Within B3LYP-D4/C-PCM, the third transition state in the aqueous cleavage of the Si-Si bond of Si(OH)3-SiH2CH3 (a cluster model of carbon-doped silicon) by F⁻ (3 further explicit waters, etchant at 1 mol/L, associative path; at this point: H transfer) is found to have a Si-Si distance (bond to the leaving group) of 4.101 Å and a magnitude of the imaginary frequency of 638 cm-1.
the first transition state in the aqueous cleavage of the Si-Si bond of SiH(OH)-SiH2 in the ring SiH(OH)(SiH2)5 (a cluster model of amorphous silicon) by OH⁻ (3 further explicit waters, etchant at 1 mol/L, associative path; at this point: Si-O forms) was studied in B3LYP-D4/C-PCM, where its Si-Si distance (bond to the leaving group) equals 2.348 Å, its magnitude of the imaginary frequency equals 128 cm-1, its Si-O distance (forming bond) equals 2.370 Å and its angle between the forming bond and the bond to the leaving group equals 82 degrees.
the fourth transition state in the aqueous cleavage of the Si-Si bond of SiF3-Si(OH)3 (a cluster model of silicon) by F⁻ (3 further explicit waters, etchant at 1 mol/L, associative path; at this point: Si-O forms and H transfer) was studied in B3LYP-D4/C-PCM, where its Si-Si distance (bond to the leaving group) equals 5.158 Å, its magnitude of the imaginary frequency equals 92 cm-1, its Si-O distance (forming bond) equals 2.897 Å and its angle between the forming bond and the bond to the leaving group equals 53 degrees.
the oxidative addition reaction RhCl₃ + Si₂H₆ → Rh(SiH₃)₂Cl₃ in the gas phase was studied in ωB97X-D3(BJ) (remark: a species has a lower, rearranged form; an atom bridges the metal and another atom in the product; a species is a high-lying triplet, not what would really form), where its Si-Si distance (broken bond, in the product) equals 3.02 Å, its Si-Si Mayer bond order (broken bond, in the product) equals 0.10, its Rh-Si distance (shorter new bond in the product) equals 2.38 Å, its Rh-Si Mayer bond order (shorter new bond in the product) equals 0.76, its Rh-Si distance (longer new bond in the product) equals 2.43 Å and its Rh-Si Mayer bond order (longer new bond in the product) equals 0.72.
Within B3LYP-D4/C-PCM, the third saddle point in the aqueous-phase reaction of OH⁻ with the Si-Si bond of Si(SiH₃)₂(OH)-SiH₃ (Si cluster model) (6 further explicit waters, etchant at 1 mol/L, associative path; at this point: H transfer) is found to have a Si-Si distance (bond to the leaving group) of 3.986 Å and a magnitude of the imaginary frequency of 1033 cm-1.
the first intermediate in the aqueous cleavage of the Si-Si bond of SiH(OSiH3)(SiH3)-SiH3 (a cluster model of silicon's native oxide) by water (helped by NH3) (3 further explicit waters, etchant at 1 mol/L, associative path; at this point: adduct) was studied in B3LYP-D4/C-PCM, where its Si-Si distance (bond to the leaving group) equals 2.353 Å.
Within B3LYP-D4/C-PCM, the second intermediate in the aqueous oxidation of the Si-Si bond of SiHF-Si on an edge of a ten-atom cage cut from silicon and capped with H, as on a (100) face (a cluster model of silicon) by H2O2 with F⁻ (3 further explicit waters, etchant at 1 mol/L, its parts already together, multistep oxidation; at this point: adduct) is found to have a Si-Si distance (bond to the leaving group) of 2.367 Å, a Si-O distance (new bond) of 1.936 Å and an angle between the new bond and the bond to the leaving group of 86 degrees.
the first intermediate in the aqueous cleavage of the Si-Si bond of Si(OH)3-SiF3 (a cluster model of silicon) by water (3 further explicit waters, in pure water, associative path; at this point: adduct) was studied in B3LYP-D4/C-PCM, where its Si-Si distance (bond to the leaving group) equals 2.381 Å.
the SiH(SiH₃)₂-SiH₃ silicon model cluster at the second transition state of aqueous HO₂⁻ oxidation of its Si-Si bond (no further explicit waters, etchant at 1 mol/L, multistep oxidation; at this point: Si-O forms, Si-Si breaks and O-O breaks) was studied in B3LYP-D4/C-PCM, where its Si-Si distance (bond to the leaving group) equals 2.499 Å and its magnitude of the imaginary frequency equals 334 cm-1.
the intermediate in the aqueous cleavage of the Si-Si bond of SiH(OH)-Si on an edge of a ten-atom cage cut from silicon and capped with H, as on a (100) face (a cluster model of silicon) by acid hydrolysis with H3O⁺ (3 further explicit waters, etchant at 1 mol/L, direct path with no adduct; at this point: with the bond broken and a new group on the center) was studied in B3LYP-D4/C-PCM, where its Si-Si distance (bond to the leaving group) equals 4.056 Å.
the intermediate in the aqueous oxidation of the Si-Si bond of Si(OH)3-Si(SiH3)(GeH3)2 (a cluster model of SiGe) by H2O2 (3 further explicit waters, etchant at 1 mol/L, multistep oxidation; at this point: adduct) was studied in B3LYP-D4/C-PCM, where its Si-Si distance (bond to the leaving group) equals 2.378 Å.
Within B3LYP-D4/C-PCM, the Si(SiH₃)F₂-SiH₃ silicon model cluster at the second transition state of aqueous HO₂⁻ oxidation of its Si-Si bond (6 further explicit waters, etchant at 1 mol/L, multistep oxidation; at this point: H transfer) is found to have a Si-Si distance (bond to the leaving group) of 2.364 Å and a magnitude of the imaginary frequency of 354 cm-1.
Within B3LYP-D4/C-PCM, the second transition structure in the aqueous cleavage of the silicon-silicon bond of Si(OH)₃-Si(SiH₃)₃ (a cluster model of silicon) by OH⁻ (3 further explicit waters, etchant at 1 mol/L, associative path; at this point: Si-Si breaks) is found to have a Si-Si distance (bond to the leaving group) of 2.759 Å and a magnitude of the imaginary frequency of 129 cm-1.